{"formula": "S-substituted amorphous Al2O3 (5.4 O/nm² replaced, initially bare surface)", "case": "1.11 nm² surface cell", "xc": "r²SCAN+rVV10", "remark": "a rebuilt layer, which a real surface needn't reach; one patch of a glass that a learned potential made", "energy of the highest occupied electronic state in the slab's upper half, with the vacuum level at zero [eV]": -6.93, "E_CBM − E_vac for the slab's top half [eV]": -3.94}
{"formula": "Sr-substituted polar orthorhombic Hf0.5Zr0.5O2 with Sr on 3.12% of cation sites and 1.56% of the O sites vacant to compensate it", "case": "(111) film, 0% biaxial strain, Zr16Hf15SrO63 SQS cell, homogeneous polarization switching with polar and spacer layers interchanged", "xc": "r²SCAN", "remark": "not checked against measurements", "polarization switching barrier [meV per formula unit]": 56.8, "energy difference between the reversed and initial states at fixed dopant positions [meV per formula unit]": 19.0, "ferroelectric polarization P_s along c, half of the total reversal 2P_s [μC cm⁻²]": 47.3}
{"formula": "Si(100)-p(2×2) (clean, buckled dimers)", "case": "C atom (bonded to N and 3 C; C-N 1.48 Å, C-C 1.52 to 1.53 Å) of intact adsorbed SiH2(NHtBu)2, surface coverage 0.42 nm⁻²", "xc": "r²SCAN ΔSCF on r²SCAN+rVV10 geometries", "remark": "its lab check passed, but had no case like this; at best metastable, as a reacted form is lower", "C 1s BE (vs. E_vac of the adsorbate-free surface, one-point calibration to experiment) [eV]": 291.38}
{"formula": "the reaction BHF2* → BF2* + H* on Rh(100)", "xc": "harmonic transition-state theory on optB88-vdW//rev-vdW-DF2", "remark": "the same calculation in rev-vdW-DF2 missed its lab check on barriers; no saddle was found on the path", "log10 of the forward rate constant in s⁻¹ at 200 °C": 13.0, "log10 of the forward rate constant in s⁻¹ at 300 °C": 13.1, "log10 of the forward rate constant in s⁻¹ at 400 °C": 13.1, "lg(k_rev/s⁻¹) at 300 °C, site-normalised, unit coverages": 4.6, "reactive sticking coefficient at 300 °C (log10)": -0.5}
{"formula": "4H-SiC", "case": "carbon–scandium defect pair (C_i–Sc_Si), at the k site of Si, total magnetic moment 0 μ_B for q = +3 and 1 μ_B for q = +2", "xc": "HISS", "remark": "the same atoms are lower as another defect; one charge is never the lowest (negative U); an unsure charge correction; such values missed their lab check", "ΔE_rel at q = +3, initial geometry q = +2 [eV]": 0.60, "electron–phonon coupling strength (Huang–Rhys factor) in charge state +3, from the geometry of charge state +2": 8.5, "effective vibrational energy ħΩ of the charge +3 state along the +3/+2 configuration coordinate [meV]": 65, "ΔE_rel at q = +2, initial geometry q = +3 [eV]": 0.60, "electron–phonon coupling strength (Huang–Rhys factor) in charge state +2, from the geometry of charge state +3": 8.5, "effective vibrational energy ħΩ of the charge +2 state along the +3/+2 configuration coordinate [meV]": 66}
{"formula": "free-standing ZrO2 slab (parent phase: polar orthorhombic Pca21, orientation: (010), cation layers: 6)", "case": "polar axis ∥ c, uncapped, 2×1 cell, Zr-site Al doping in the first subsurface cation plane, 2 Al and 1 O vacancy per 54 Å²", "xc": "r²SCAN on r²SCAN+rVV10 geometries", "remark": "the same calculation in r2SCAN+rVV10 missed its lab check; the doped film is only metastable with the dopants in the middle; includes a rearrangement of a face with the dopants in the middle", "dopant segregation energy referenced to the central layers of the film (negative values favour segregation) [eV per Al]": -0.089}
{"formula": "interstitial O near the interface of SiO2 on Si0.75Ge0.25(001) strained to Si", "case": "1.0 Å into the Si0.75Ge0.25 from interface 2, bonded to 2 Si at charge 0", "xc": "HISS", "remark": "one site in one model; shallow levels aren't counted", "q (E_VBM ≤ E_F ≤ E_CBM, Si0.75Ge0.25) [e]": 0.00}
{"formula": "diamond (C)", "case": "hydrogen–sulfur defect pair (H_i–S_C), charge 0, spin 1/2, about Cs symmetry, nucleus: H with 1 S at 1.28 Å, part of the defect, 1.28 Å from the atom with the most spin", "xc": "HSE06", "isotropic component of the ¹H hyperfine tensor [MHz]": -7.26, "T(¹H) (A∥ = A_iso + 2T) [MHz]": 5.52, "∫(ρ↑ − ρ↓) dV over the atom's Voronoi cell [electrons]": 0.017, "net s-electron spin within the atom's projector augmented-wave sphere [electrons]": -0.002}
{"formula": "H3PO4-assisted attack of water on SiF3-OHf(OH)3 (a cluster representing hafnium silicate) that breaks the Si–O bond in aqueous solution", "case": "3 added explicit waters, c(etchant) = 1 mol/L, along the associative path", "xc": "LC-ωPBE-D3(BJ)/SMD//B3LYP-D4", "remark": "this method missed its lab check; includes the metal's uptake of water; the metal may hold too few waters; forms with a further bridge, which can be much lower, were left out", "free energy of the adduct INT4 relative to the isolated reactants at 25 °C [kJ mol⁻¹]": -30.4, "ΔG of TS5 (Si–O cleavage) vs. separated reactants at 25 °C [kJ mol⁻¹]": -17.8, "Gibbs free energy of the product complex relative to the separated reactants at 25 °C [kJ mol⁻¹]": -54.8}
{"formula": "gas-phase protolysis SiH(N(CH3)2)3 + HCOOH → SiH(N(CH3)2)2(OCHO) + HN(CH3)2", "xc": "transition-state theory with Eckart tunneling on PBE0-D3(BJ)//ωB97X-D3(BJ)", "remark": "the same calculation in ωB97M-V missed its lab check on rates; overstated, as the saddle lies below the reactants", "common logarithm of the high-pressure limiting rate coefficient in cm³ molecule⁻¹ s⁻¹ at 100 °C": -12.3, "common logarithm of the high-pressure limiting rate coefficient in cm³ molecule⁻¹ s⁻¹ at 200 °C": -13.0, "common logarithm of the high-pressure limiting rate coefficient in cm³ molecule⁻¹ s⁻¹ at 300 °C": -13.4, "common logarithm of the high-pressure limiting rate coefficient in cm³ molecule⁻¹ s⁻¹ at 400 °C": -13.6}
{"formula": "a-InGaZnO (In:Ga:Zn = 1:1:4)", "case": "Zn atom (bonded to 3 O; to 4 O without the defect; 1.80 Å from the defect) at an O vacancy (charge 0; the missing O was bonded to 4 Zn; nearest metals Zn at 1.6 Å, Zn at 1.7 Å, Zn at 1.8 Å, Zn at 1.8 Å and Ga at 3.5 Å)", "xc": "HSE06 on r²SCAN geometries", "remark": "such values missed their lab check; a learned potential made the glass", "C_Q(⁶⁷Zn) [MHz]": 9.1}
{"formula": "reaction Ru(dmpd)2* → Ru(dmpd)* + dmpd* on Ru(0001) precovered with 7.5 NH per nm²", "case": "1.59 nm² cell, dmpd: 2,4-dimethylpentadienyl", "xc": "RPBE//rev-vdW-DF2", "remark": "the layer has a lower arrangement that the search missed; the saddle has no imaginary mode on a rigid slab; the saddle is mainly another motion than the bond's breaking; the reactant is unbound in this method, so this means little", "E_TS − E_IS, with the adsorbed reactant as initial state [eV]": 3.13}
{"formula": "a single Co adatom on Cu(100) with Ga in a quarter of its top layer", "xc": "PBEsol", "remark": "the same calculation in r2SCAN+rVV10 missed its lab check on metal adatoms; the added element's arrangement is assumed", "ΔE_ads from the free atom (negative = exothermic) [eV]": -3.759}
{"formula": "γ-polytype InSe (R3m) where Ge occupies 3.12% of the In sites, dopant density 5.3 × 10²⁰ cm⁻³", "case": "bulk layered crystal, periodic array of neutral dopants, site beside 3 Se and 1 In (in its layer's upper half, along z), at the undoped r2SCAN+rVV10 lattice, site symmetry 3m", "xc": "r²SCAN+rVV10", "remark": "not checked against measurements; another form is close in energy, and other methods may prefer it", "mean linear strain ε_lin if the fixed-cell constraint were released [%]": -0.050, "lattice strain parallel to c on releasing the cell constraint [%]": -0.044, "lattice strain ε_⊥c for an unconstrained cell [%]": -0.053, "(Δa/a)/N_dopant [Å³]": -0.94, "computed lattice-strain contribution to the doping-induced band gap change [eV]": 0.006}
{"formula": "RP-type layered perovskite Ba3Zr2O7", "case": "I4/mmm film, (001) orientation, biaxial strain of 0%, a ≤ b along the ideal Ruddlesden-Popper axes", "xc": "r²SCAN+rVV10", "remark": "this method missed its lab check; functionals give different space groups; r2SCAN+rVV10 missed a lab check of how strain shifts anatase's soft mode", "ratio of the soft-mode dielectric strength to the ionic permittivity along a": 0.60, "fraction of the b-axis ionic permittivity due to the soft mode": 0.60}
{"formula": "rearranged a-Si3N4 with F and NH, loaded with 5.2 adsorbed HF per nm²", "case": "removal of one surface atom as SiF4(g), 1.16 nm² surface cell", "xc": "r²SCAN+rVV10", "remark": "not checked against measurements; a rebuilt layer, which a real surface needn't reach; an upper bound; one patch of a glass that a learned potential made", "energy required for removal at the least strongly held site found, any ligands being taken from the surface [eV]": 3.33}